Computed values

According to DFT (PBEsol), an ordered alloy with Mg on 1 of 16 W sites in W in Im-3m (neutral W15Mg cell of symmetry Pm-3m, in tension along [100], other stresses relaxed) (remark: not checked against measurements; earlier instabilities weren't tested) has an ideal tensile strength (first maximum of the true stress) of 26.0 GPa, an engineering strain corresponding to the ideal tensile strength of 15 % and a Δσ$_{ideal}$/σ$_{ideal}$(pure host) of -13.0 %.

At the harmonic transition-state theory on r²SCAN+rVV10//rev-vdW-DF2 level, the reaction Ru(chd)(CO)3* + O* → Ru(cyclo[CH2CHCHCHCHCH])(CO)3* + OH* on Ru(10-15) precovered with 5.9 O per nm² (1.69 nm² cell, chd: 1,3-cyclohexadiene) (remark: the same calculation in rev-vdW-DF2 missed its lab check on clean surfaces' barriers; a ligand is bound by another atom than usual; the layer rearranges into a higher form than its reference, and a lower one may exist; an adsorbed state may be short-lived; the search may have missed a lower arrangement of the layer; may be too fast, as any rise to the separated fragments isn't counted) shows a lg(k$_f$/s⁻¹) at 200 °C, site-normalised, unit coverages of 1.2, a lg(k$_f$/s⁻¹) at 300 °C, site-normalised, unit coverages of 3.2 and a lg(k$_f$/s⁻¹) at 400 °C, site-normalised, unit coverages of 4.6.